First-principles data

ordered Hf<sub>0.125</sub>Zr<sub>0.125</sub>Ti<sub>0.75</sub>Si (Cmmm, #65) was studied in MACE-MPA-0 (machine-learned potential) (remark: doubtful: the cell and its end members may not have kept one structure), where its energy of mixing from HfTi3Si4 and ZrTi3Si4 in the Pmmm structure equals -0.202 meV/atom.